Task: estimate the r2SCAN result for Y6Fe2Pd in Immm, orthorhombic.
Answer: mean Bader basin volume (Y) 21.6 Å³, mean Bader basin volume (Fe) 27.7 Å³ and mean Bader basin volume (Pd) 39.9 Å³

Task: estimate the r2SCAN result for V4Cr3Al in P4/mmm.
Answer: bulk modulus 125 GPa

Q: What does r2SCAN give for Zr4Cu2C in Fd-3m?
A: The unscreened plasma energy of free electrons is 2.36 eV, the lowest plasmon is 16.84 eV, the plasmonic quality −ε1/ε2 at 633 nm is 0.03, the sunlight absorbed by an opaque piece is 46 %, the daylight through a 10 nm film is 32 % and the mean interband ε2 from 800 to 2500 nm is 37.

Task: estimate the r2SCAN result for Ca2LaZn in I4/mmm.
Answer: quadrupole coupling size (Zn) 2.05 MHz and highest NQR line (Zn) 0.616 MHz

Task: estimate the r2SCAN result for Zr2PtGa in P21/m, monoclinic.
Answer: absorption of a small sphere in water (400 to 700 nm) 17 μm²/μm³ and absorption of a small sphere in water (700 to 1350 nm) 5.7 μm²/μm³

Q: What does r2SCAN give for Cs2RbKV2O7 in C2/m, monoclinic?
A: The hole mass (at 18° from a) is 6.9 m_e, the hole mass (along b) is 21 m_e and the hole mass (at 18° from the normal to the ab plane) is 39 m_e.

Task: estimate the r2SCAN result for BaEuCd4 in P6/mmm, hexagonal.
Answer: field gradient Vzz (Ba) -1.77 ×10²¹ V/m², field gradient's asymmetry (Ba) 0.34, quadrupole coupling size (Ba) 10.1 MHz, highest NQR line (Ba) 5.14 MHz, field gradient Vzz (Eu) 9.26 ×10²¹ V/m² and field gradient's asymmetry (Eu) 0.00

Q: What does r2SCAN+U give for Na3Co2MnO6 in C2/m, monoclinic?
A: The volume is 10 Å³ per atom.

Q: What does HSE06 give for Tl4Ce3S8 in R-3m, rhombohedral?
A: The calculated band gap is 0.9 eV.

Task: estimate the r2SCAN result for La2GaGe2 in C2/m, monoclinic.
Answer: resistivity times mean free path along worst axis 74.7 ×10⁻¹⁶ Ω m²

Q: What does r2SCAN shifted to the HSE06 gap give for Cs3ThF7 in Cm, monoclinic?
A: The onset of direct absorption at 1 per μm is 8.25 eV, the calculated onset above band gap is 0.41 eV, the onset of direct absorption at 10 per μm is 9.29 eV, the direct absorption at 589 nm is 0.00 per μm and the efficiency of an ideal solar cell 0.5 μm thick by direct absorption is 0.0 %.

Task: estimate the r2SCAN result for YScFe2Ge2C in Cm, monoclinic.
Answer: volume 16 Å³ per atom

Task: estimate the r2SCAN+rVV10 result for CsTbSiS4 in P212121, orthorhombic.
Answer: bulk over shear modulus 1.88, longitudinal sound speed 3.47 km/s, transverse sound speed 1.94 km/s, mean sound speed 2.16 km/s, Debye temperature 216 K and minimum lattice thermal conductivity 0.46 W/(m K)

Task: estimate the HSE06 result for Ag5PTe6 in C2/m, monoclinic.
Answer: calculated band gap 0.0 eV

Task: estimate the r2SCAN+U result for CrSb(SeO3)4 in P21/c, monoclinic.
Answer: field gradient Vzz (Cr) 1.16 ×10²¹ V/m², field gradient's asymmetry (Cr) 0.41, quadrupole coupling size (Cr) 4.20 MHz, highest NQR line (Cr) 2.16 MHz, field gradient Vzz (Sb) -5.48 ×10²¹ V/m² and field gradient's asymmetry (Sb) 0.36

Q: What does r2SCAN give for RbK3Cd2Sn2 in Pm, monoclinic?
A: The calculated least direct gap with spin-orbit coupling is 0.54 eV.

Q: What does r2SCAN give for Ac2TlIn in Fm-3m, cubic?
A: The plasma frequency is 3.91 eV, the rms Fermi velocity is 5.44 ×10⁵ m/s and the resistivity times mean free path is 19.7 ×10⁻¹⁶ Ω m².

Task: estimate the r2SCAN+rVV10 result for TaNiSe5 in Cmcm, orthorhombic.
Answer: bulk modulus 42 GPa

Task: estimate the r2SCAN result for YFe2Ga in Pmma.
Answer: volume 17 Å³ per atom

Q: What does HSE06 give for Ca2AgZn2P3 in P63/mmc?
A: The calculated band gap is 0.3 eV.

Q: What does r2SCAN give for K2(O2)Cl in I4/mmm, tetragonal?
A: The hole mass (along c) is 36 m_e.

Task: estimate the r2SCAN+rVV10 result for Ba(NH3)2Se2 in P-1, triclinic.
Answer: field gradient Vzz (Ba) -8.96 ×10²¹ V/m², field gradient's asymmetry (Ba) 0.14, quadrupole coupling size (Ba) 51.1 MHz, highest NQR line (Ba) 25.6 MHz, field gradient Vzz (N) -7.38 ×10²¹ V/m² and field gradient's asymmetry (N) 0.01

Task: estimate the r2SCAN+rVV10 result for C24H32CuN8O4S2 in P-1, triclinic.
Answer: energy above hull 180 meV/atom, cohesive energy 4.69 eV/atom and density 1.57 g/cm³

Task: estimate the r2SCAN result for TaPd2Zn in P4/mmm, tetragonal.
Answer: absorption of a small sphere in water (400 to 700 nm) 19 μm²/μm³ and absorption of a small sphere in water (700 to 1350 nm) 4.5 μm²/μm³

Task: estimate the r2SCAN result for the 99Ru Mössbauer spectrum of Rb2K2RuO4 in C2/m, monoclinic.
Answer: isomer shift against Ru metal (Ru) 0.41 mm/s, quadrupole coupling (Ru) 0.13 mm/s, field gradient Vzz (Ru) 1.66 ×10²¹ V/m² and field gradient's asymmetry (Ru) 0.37

Q: What does r2SCAN give for Cr6Rh5Pt in Immm, orthorhombic?
A: The states at Fermi level with spin-orbit coupling is 1.02 per eV per atom and the cohesive energy with spin-orbit coupling is 4.57 eV/atom.

Q: What does HSE06 give for Rb2LiUSe4 in P2/m, monoclinic?
A: The calculated least direct gap is 1.80 eV.

Q: What does r2SCAN give for BaIrZn3 in Pm-3m, cubic?
A: The colour CIELAB (L*) is 62, the colour CIELAB (a*) is -5, the colour CIELAB (b*) is -8 and the colour CIELAB (C*) is 9.

Q: What does r2SCAN+rVV10 give for Na2SnSiS4 in Pmn21?
A: The electron effective mass is 0.53 electron masses.

Task: estimate the r2SCAN result for SrPt2GeSi in P4/nmm, tetragonal.
Answer: resistivity times mean free path along worst axis 89.2 ×10⁻¹⁶ Ω m²

Task: estimate the r2SCAN result for Pd8Ga2Ge in C2/m, monoclinic.
Answer: nearest neighbours (Pd–Ga) 2.45 Å and nearest neighbours (Pd–Ge) 2.46 Å

Task: estimate the r2SCAN result for Y3Hf3TaN8 in R-3m, rhombohedral.
Answer: shear modulus 151 GPa, Young's modulus 364 GPa, Poisson ratio 0.21, density 9.13 g/cm³, hydrostatic bulk modulus 208 GPa and universal anisotropy index 0.04